Crystal; Space group; Functional; E_f [eV atom⁻¹]
monoclinic CsAsSe3; P21; r2SCAN+rVV10; -0.62